Simulation summary

Sn3Sc2Se3Te3 [C2/m, #12] by MACE-MPA-0 (machine-learned potential) → formation energy from the elements -0.7 eV atom⁻¹
Pd3Sn7 [Im-3m] by MS2 → calculated band gap Eg 0.0 eV
Zn7HgSe7Te [P3m1, #156] by Stillinger-Weber (force field) → volume per atom 24 Å3/atom
Sn8S4SeTe3 [C2/m, #12] by r²SCAN → d_min(S–first shell) 2.857 Å, maximum first-shell S–neighbour separation r_max 3.162 Å
AlB2-type vanadium diboride, -2.4% biaxial strain in the (0001) plane by LAK → average DOS within approximately ±0.2 eV of the Fermi level 0.404 states/eV per atom, avg. Fermi velocity vF 5.002 10⁵ m/s, E_strained − E_unstrained 23.93 meV/atom, average in-plane normal stress (+ tensile, − compressive) -20.14 GPa
USb [Pm-3m] by rVV10 → bulk elastic modulus 76 GPa; vs experimental value: bulk modulus = 84 GPa (8-coordinate, high-pressure phase)
FeCoPtNi5 [Pmm2] by EAM (force field) → bulk elastic modulus 184 GPa
W2NbAl5 [I4/mmm, #139] by r²SCAN → D_calc 7.981 g cm⁻³, mean NN distance 2.724 Å, lattice constant a 3.853 Å, c lattice constant 16.70 Å, mean distance between the tungsten site and the 12 closest atoms 2.786 Å
PbCrF4 [C2/m, #12] by r²SCAN → D_calc 5.965 g cm⁻³, mean NN distance 2.062 Å, lattice constant a 5.958 Å, length of lattice vector b 5.813 Å, c lattice constant 5.500 Å, β (conventional cell) 101.5 deg
K2In [P6/mmm] by r²SCAN → C13 3.55 GPa, C33 16.90 GPa, C44 3.20 GPa, Hill-averaged Poisson ratio 0.293, isotropic aggregate VP 2.541 km/s, polycrystalline shear wave velocity 1.374 km/s
YZr8 [P6/mmm, #191] by r²SCAN → volume per atom 24 Å3/atom
Hg2Ge2SeS [Fmm2, #42] by WC → calculated band gap Eg 0.0 eV